{"compound": "alpha-cristobalite SiO₂ (101) surface carrying 4.9 × 10¹⁴ single silanols/cm²", "system": "band of the Si-O stretch of O bonded to Hf and Si (mixed with the Hf-O stretch of O bonded to Hf and Si; one mode per cell) at the reacting site before the step O-Hf(C5H5)2Cl* + H2O → O-Hf(C5H5)2(OH)* + HCl (earlier: HfCp2Cl2 binds at O-H and loses Cl as HCl), 1.6 nm² supercell", "method": "rev-vdW-DF2", "remark": "not checked against measurements", "infrared intensity (per cell, field normal to the surface) [km/mol]": 420}